Computed values

When GaHfSe3 (R3m) is calculated with r2SCAN+rVV10, the K0 is 39 GPa.

When AcBN2 (R-3c, rhombohedral) is calculated with r2SCAN+rVV10, the K0 is 134 GPa.

We ran r²SCAN on Cu2Ni3 (R-3m, rhombohedral) and found that its K0 is 194 GPa.

We ran r²SCAN on ScMg2SbO6 (R-3, rhombohedral) and found that its K0 is 159 GPa.